Task: estimate the r²SCAN molecular dynamics result for the recoil ejection of Cl from the surface of SiO2 α-quartz (0001) with 9.7 Q2 silanols per nm², subsequently modified by adding 4.2 HCl per nm² (kick along the outward normal to the Cl atom, which has no covalent bonds to the surface and lies 1.03 Å below the highest atom, 1.44 nm² cell at 0 K) (remark: not checked against measurements).
Answer: estimated final outward KE of escaped HCl following a recoil of 3.45 eV 1.02 eV, estimated final outward KE of escaped HCl following a recoil of 4.901 eV 1.76 eV and estimated final outward KE of escaped ClH(OH2) following a recoil of 8.168 eV 3.65 eV

Q: What does r²SCAN+rVV10 give for the etch step (*Si)(*SiF)2SiF + Cl(g) → (*Si)(*SiF)SiClF + *SiF• (Cl• breaking the Si-Si chain bond) on F-covered Si(110) with one adatom bound to each topmost Si (lateral cell size: 1.25 nm²) (remark: not checked against measurements; other bonds change too; without the halogen atom's spin-orbit coupling)?
A: The energy change on forming the product from the separated reactants is -1.27 eV.

Q: What does HSE06 give for a C–La defect pair (CO–LaHf) in monoclinic HfO2 [#14] (O site with 3 Hf ligands, mean bond length 2.08 Å, net spin moment 2 μB when the charge is +1 and 1 μB when it is 0, metastable geometry at charge 0) (remark: it has rearranged away from the named sites; one charge is never the lowest (negative U); the host also self-traps holes; such energies were too low in their lab check)?
A: The vertical emission energy for radiative capture of a hole by the defect in charge state 0 is 1.81 eV and the vertical optical transition energy for hole ionization at q = +1 is 4.14 eV.

Task: estimate the rev-vdW-DF2 result for the reaction Sc(Me-amd)3* → Sc(CH3NC(CH3)NCH2)(Me-amd)2* + H* on Al/Sc-terminated Al3Sc(111) precovered with 6.9 CH3 per nm² (2.03 nm² cell, Me-amd: N,N'-dimethylacetamidinate).
Answer: dTS(C-H), breaking bond 1.96 Å, magnitude of the imaginary vibrational wavenumber at the saddle point, slab kept rigid 753 cm-1, Bader charge on the adsorbate in the transition state (net) -0.34 e and zero-point energy correction to the forward activation energy -0.21 eV

Q: What does r²SCAN on r²SCAN+rVV10 geometries give for an F atom (bonded to Al of the surface; accepting an H bond from O) of reacted HF (split into F (on Al) and H2O (with OH from the slab, with no bond to the surface)) on (0001) face of alpha-phase Al2O3, hydroxylated to 5.1 terminally bound and 5.1 bridge-bonded OH per nm² (surface concentration Γ = 0.73 nm⁻²) (remark: other products may be lower)?
A: The atoms-in-molecules (AIM) charge on F in the ground state is -0.86 e, the q_Bader(F) with the core hole (hole charge included) is 0.00 e and the screening electrons gained by the adsorbate with the core hole (Bader count, which overstates charge transfer) is 0.14.

Q: What does harmonic transition-state theory on RPBE//rev-vdW-DF2 give for SiH3Cl* → SiH3* + Cl* on CoSi(100) (Co/Si-terminated) with 1.3 nm⁻² of preadsorbed N,N'-diisopropylacetamidinate (1.56 nm² cell, iPr-amd: N,N'-diisopropylacetamidinate) (remark: it may split as it lands; the barrier may be too high, as the path starts above the reactants' lowest state)?
A: The log₁₀ of the forward rate constant kf (s⁻¹) at 200 °C is 5.5, the log₁₀ of the forward rate constant kf (s⁻¹) at 300 °C is 6.8 and the log₁₀ of the forward rate constant kf (s⁻¹) at 400 °C is 7.7.

Q: What does HSE06 give for a Ge vacancy near the SiO2/strained Si0.5Ge0.5(001) interface (in-plane lattice parameter of Si) (z = 3.7 Å into Si0.5Ge0.5, with z = 0 at interface 1, site surrounded by 1 Ge and 3 Si nearest neighbours) (remark: one site in one model)?
A: The total spin magnetic moment (q = -1) is 1 μ_B, the shortest distance between Si atoms on opposite sides of the vacancy, charge state -1 is 2.55 Å and the largest Hirshfeld-projected spin on any one atom, an Si atom, charge state -1 is 0.30 μ_B.

Task: estimate the ωB97M-V/SMD//B3LYP-D4 result for the splitting of the silicon model compound Si(OH)3-SiH2F at the Si-Si bond by the F⁻ anion in water (1 M etchant, 3 more waters treated explicitly, associative channel) (remark: this method missed its lab check).
Answer: reactant-complex free energy at 25 °C, referenced to the free reactants 13.3 kJ/mol, free energy of the Si–F bond-forming transition state TS1 relative to the isolated reactants at 25 °C 25.3 kJ/mol, free energy of the adduct intermediate relative to the isolated reactants at 25 °C 16.6 kJ/mol, G_TS2 − ΣG(isolated reactants) at 25 °C (cleavage of the Si–Si bond and transfer of H) 43.9 kJ/mol and product-complex free energy at 25 °C, referenced to the free reactants -99.1 kJ/mol

Task: estimate the HISS result for V_OH defect (one H inside an O vacancy) in a-In-W-Zn-O with In:W:Zn = 3:1:2 (remark: a learned potential made the glass; not checked against measurements; single trapped electrons weren't searched, and may be lower in hybrids; at some sites another trap is over 1 eV lower).
Answer: standard deviation over sites of the Fermi level at which charge states +1 and -1 have equal formation energy 0.36 eV and σ[ε(+1/-1)] over sites, any downhill hops included for each charge state 0.37 eV

Q: What does PBEsol give for a single Fe adatom on Pd(100)?
A: The minimum adatom–Pd distance at the TS of the lowest-barrier hop is 2.26 Å, the transition-state height above the clean surface's topmost atom, for the lowest-barrier hop is 1.63 Å, the Bader charge at the transition state of the lowest-barrier hop is 0.56 e and the adatom local spin magnetic moment, magnitude, by Hirshfeld analysis at the saddle of the minimum-barrier hop is 3.60 μ_B.

Q: What does r2SCAN give for ZnS [F-43m] (in tension along [100], other stresses relaxed)?
A: The energy relative to the unstrained structure at 15% tensile strain is 93.2 meV atom⁻¹, the energy relative to the unstrained structure at 17.5% tensile strain is 128.1 meV atom⁻¹, the energy relative to the unstrained structure at 20% tensile strain is 168.7 meV atom⁻¹, the energy relative to the unstrained structure at 22.5% tensile strain is 214.7 meV atom⁻¹, the energy relative to the unstrained structure at 25% tensile strain is 266.1 meV atom⁻¹ and the energy relative to the unstrained structure at 27.5% tensile strain is 322.7 meV atom⁻¹.

Task: estimate the RPBE//rev-vdW-DF2 result for the reaction Ni(CH3CH(CH3)NC(CH3)NC(CH3)CH3)* → Ni* + CH3CH(CH3)NC(CH3)NC(CH3)CH3* on Al-terminated Ni2Al3(10-11) (remark: this method puts whole depositions too far uphill).
Answer: ΔE_rxn (species adsorbed separately) 0.00 eV